Computed values

SrIn2P2 (space group R-3m) / PET-OMat-S (machine-learned potential) (remark: without LO-TO splitting) / highest phonon wavenumber at q = 0 (without LO–TO splitting): 269 1/cm
Pb2SiO4 (space group I4/mmm, No. 139) / HISS (remark: without LO-TO splitting) / highest phonon wavenumber at q = 0 (without LO–TO splitting): 740 1/cm
Ba2Cu2STeSe (space group Cm, No. 8), +2% biaxial strain in the (001) plane / HSE06 hybrid DFT (remark: without LO-TO splitting) / highest phonon wavenumber at q = 0 (without LO–TO splitting): 247 1/cm
SrLaAu2P2 (space group P-3m1, No. 164), -2.4% uniaxial strain along [11-20] / PET-OMAD-S (machine-learned potential) (remark: without LO-TO splitting) / highest phonon wavenumber at q = 0 (without LO–TO splitting): 274 1/cm
La2NiCu (space group Amm2, No. 38), on the lattice of La2PdCu / r2SCAN meta-GGA (remark: without LO-TO splitting) / highest phonon wavenumber at q = 0 (without LO–TO splitting): 125 1/cm
ZrCuSi2 (space group P4/nmm, No. 129) / DFT (PBEsol) (remark: without LO-TO splitting) / highest phonon wavenumber at q = 0 (without LO–TO splitting): 365 1/cm
Ba2AlTaO6 (space group Fm-3m, No. 225), on the lattice of Sr2AlTaO6 / r2SCAN meta-GGA (remark: without LO-TO splitting) / highest phonon wavenumber at q = 0 (without LO–TO splitting): 860 1/cm
Al5As2P3 (space group R3m), -1.5% biaxial strain in the (0001) plane / r2SCAN meta-GGA (remark: without LO-TO splitting) / highest phonon wavenumber at q = 0 (without LO–TO splitting): 471 1/cm
TaWGe2 (space group Pm) / HSE06 hybrid DFT (remark: without LO-TO splitting) / highest phonon wavenumber at q = 0 (without LO–TO splitting): 276 1/cm
PbSi6C7 (space group R3m, No. 160) / r2SCAN meta-GGA (remark: without LO-TO splitting) / highest phonon wavenumber at q = 0 (without LO–TO splitting): 957 1/cm
VGe (space group P2_13, No. 198), on the lattice of RuGe / HISS (remark: without LO-TO splitting) / highest phonon wavenumber at q = 0 (without LO–TO splitting): 347 1/cm
Cu3Pt (space group R-3m, No. 166), on the lattice of Cu3Ni / r2SCAN meta-GGA (remark: without LO-TO splitting) / highest phonon wavenumber at q = 0 (without LO–TO splitting): 327 1/cm